First-principles data

| formula | case | functional | remark | (+2/+1) charge transition level above the VBM of 4H-SiC [eV] | (+2/0) charge transition level above the VBM of 4H-SiC [eV] | (+1/0) charge transition level above the VBM of 4H-SiC [eV] |
|---|---|---|---|---|---|---|
| oxygen vacancy near the interface of nitridation-treated SiO2 on the polar surfaces of 4H-SiC | in amorphous SiO2, 0.9 Å from interface 1 (nitrided SiO2 on Si-face 4H-SiC(0001)), site bonded to 2 Si | TASK | one site in one model; one charge is only metastable; the same calculation in HSE06 missed its lab check | -0.06 | -0.24 | -0.41 |